{"compound": "W3GaAl3Ge2", "space_group": "C2, No. 5", "method": "DFT-r2SCAN", "average volume per atom [Å3/atom]": 15.0}
{"compound": "Nb3NiSe6", "space_group": "P6322, No. 182", "system": "Ga substitutional on Ni (Ga_Ni), 1 out of 4", "method": "BEEF-vdW", "remark": "not the ground state; doubtful: it includes the strain energy of another functional's geometry", "energy of substitution [eV]": -0.46}
{"compound": "NaBi2NbO6", "space_group": "P21/c, No. 14", "method": "DFT-PBEsol", "theoretical bandgap [eV]": 2.44}
{"compound": "Nb6Mo5Mn", "space_group": "Immm, No. 71", "system": "(001) surface plane, 13.4 Å thick film", "method": "DFT-HSE06", "N(E) within ~0.2 eV of EF [states/eV per atom]": 0.690}
{"compound": "Rh3Ga", "system": "(111)-oriented film, ~13 Å thick, outermost Ga replaced by In", "method": "HSE12s", "theoretical bandgap [eV]": 0.00}
{"compound": "Pd4AgZn5", "space_group": "P4/mmm, No. 123", "system": "Pt substitutional on Ag (Pt_Ag), 1 out of 4", "method": "DFT-PBEsol", "a-axis length [Å]": 2.862, "c [Å]": 17.05, "mean dopant–neighbour distance over the 12 closest atoms [Å]": 2.747, "per-atom volume change ΔV/V0 [%]": -0.520}
{"compound": "La3InGe", "space_group": "Fmmm, No. 69", "method": "DFT-HSE06", "remark": "doubtful: it includes the strain energy of another functional's geometry", "ΔHf [eV atom⁻¹]": -0.67}
{"compound": "Pt2PdAl", "space_group": "P4/mbm", "system": "Ga substituting for Al, 1 in 8", "method": "DFT-r2SCAN", "a-axis length [Å]": 5.367, "c [Å]": 4.116, "mean dopant–neighbour distance over the 8 closest atoms [Å]": 2.607, "per-atom volume change ΔV/V0 [%]": 0.193}